{"formula": "CdI₂", "sg": "R3̄m", "xc": "PBE+D3(BJ)", "remark": "without LO-TO splitting", "ω_max(Γ) [cm⁻¹]": 133}
{"formula": "PtBi2", "sg": "P-3m1", "case": "started as C2/m", "xc": "PBEsol", "ρ [g/cm³]": 12.84, "mean distance to the closest neighbouring atom [angstrom]": 2.760, "lattice parameter along the a axis [angstrom]": 4.065, "c lattice constant [angstrom]": 5.539, "shortest distance between platinum and a neighbouring atom [angstrom]": 2.760, "expt.": "PtBi2 (pyrite, Pa-3): density = 13.526 g/cm³ (298 K)"}
{"formula": "PbHgS2", "sg": "P3m1", "xc": "rev-vdW-DF2", "formation energy per atom [eV atom⁻¹]": -0.20}
{"formula": "ScPb₂SbO₆", "sg": "P4/mmm", "case": "at a pressure of 6 GPa", "xc": "CHGNet 0.3.0 (machine-learned potential)", "volume per atom [Å³/atom]": 13.3}